DFT results

* α-CO, external pressure of 0.5 GPa: r2SCAN+D3(BJ)-ATM atomic volume 19 Å³ per atom
* MoSi$_{3}$C$_{4}$ in Cm: DFT (PBEsol) atomic volume 11 Å³ per atom
* PdAu$_{4}$Sn in P$\bar{1}$: DFT (r2SCAN) atomic volume 18 Å³ per atom
* ScInN2 in R3m, -1.5% biaxial strain in the (0001) plane: DD-RSH-CAM calculated band gap E$_{g}$ 2.4 eV
* Si$_{6}$CSn$_{5}$ in C2: PET-OMAD-S (machine-learned potential) atomic volume 23 Å³ per atom
* HgMg$_{3}$S$_{4}$ in R3m: DFT (PBEsol) (remark: doubtful) mean electronic dielectric constant ε$_{∞}$ 5.268, long-wavelength index of refraction (isotropic average) 2.295
* Be$_{2}$PbS$_{3}$ in P$\bar{3}$m1: DFT (r2SCAN) heat of formation -0.5 eV atom⁻¹
* YCuSi in P$\bar{6}$m2: hybrid DFT (HSE06) mean density of states in a window of roughly ±0.2 eV centred on E$_{F}$ 0.457 states/eV per atom, average Fermi velocity 5.923 10⁵ m/s
* pyrite-type SnN$_{2}$: optB88-vdW atomic volume 12 Å³ per atom
* Ba$_{2}$AgP in R$\bar{3}$m: DFT (PBEsol) directionally averaged hole effective mass (harmonic mean) 0.935 m0, polycrystalline shear modulus in the Voigt-Reuss-Hill approximation 12.39 GPa, VRH-averaged elastic modulus E 31.75 GPa, C$_{11}$ 44.00 GPa, C$_{12}$ 14.47 GPa
* Cu$_{3}$ZnAl$_{2}$ in P4/mmm: DFT (PBEsol) calculated band gap E$_{g}$ 0.0 eV
* MgSc2GeO6 in P-3m1, -1.6% biaxial strain in the (0001) plane: SevenNet-l3i5 (machine-learned potential) (remark: without LO-TO splitting) highest optical phonon frequency at Γ 786 cm^-1
* AlBN2 in P3m1, +4.5% shear strain between [11-20] and [1-100]: BLYP total energy per atom referenced to zero strain 5.027 meV/atom, shearing stress 3.820 GPa
* Ti$_{4}$Si$_{3}$Ge in C2/m: r2SCAN+rVV10 (remark: doubtful: it includes the strain energy of another functional's geometry) heat of formation -0.5 eV atom⁻¹
* VPt in P4/mmm: WC mean density of states in a window of roughly ±0.2 eV centred on E$_{F}$ 0.705 states/eV per atom, average Fermi velocity 4.514 10⁵ m/s, ħω_p (directional average) 5.632 eV, ab-plane unscreened plasma frequency 5.758 eV, c-axis unscreened plasma energy 5.370 eV, direction-averaged ρλ 8.460 10⁻¹⁶ Ω m²
* ZrVAl$_{2}$ in I4/mmm, fixed TiVAl$_{2}$ cell: DFT (r2SCAN) lowest optical-branch frequency at the BZ center (negative for an imaginary mode) 123.5 cm^-1, phonon contribution to the basal-plane electrical resistivity at 300 K 15.47 micro-ohm cm, c-axis resistivity due to electron-phonon scattering at 300 K 19.15 micro-ohm cm, electron-phonon mass enhancement parameter λ 0.383, electron mean free path λ (300 K) 8.181 nm
* Sr$_{5}$CaAg$_{4}$Zn$_{2}$ in C2/m, external pressure of 8 GPa: r2SCAN+D4 mean density of states in a window of roughly ±0.4 eV centred on E$_{F}$ 0.641 states/eV per atom
* Mo3SnS6Se2 in P3m1: SOGGA mean density of states in a window of roughly ±0.4 eV centred on E$_{F}$ 0.080 states/eV per atom
* BaCdGa3 in I-4m2: DFT (r2SCAN) mean density of states in a window of roughly ±0.2 eV centred on E$_{F}$ 0.328 states/eV per atom
* SrPdO$_{3}$ in C2/m: r2SCAN+D3(BJ)-ATM (remark: doubtful) average electron effective mass 1.40 m0
* hexagonal BaI$_{2}$: DFT (r2SCAN) calculated band gap E$_{g}$ 3.5 eV
* InAsO$_{4}$ in I4$_{1}$/amd: vdW-DF-cx heat of formation -1.4 eV atom⁻¹; vs lab value: InAsO4 (phase not stated): formation enthalpy -233.8 kcal/mol (298 K)
* Ba$_{2}$NiPdO$_{6}$ in P$\bar{3}$m1: r2SCAN+rVV10 atomic volume 14 Å³ per atom
* SrAl$_{2}$O$_{4}$ in Pnma: DFT (r2SCAN) a-axis lattice constant 9.230 angstrom, lattice constant b 2.906 angstrom, c lattice constant 10.60 angstrom, crystal density 4.803 g cm⁻³, average nearest-neighbor distance 1.998 angstrom, minimum first-shell coordination distance d$_{min}$ of Sr 2.432 angstrom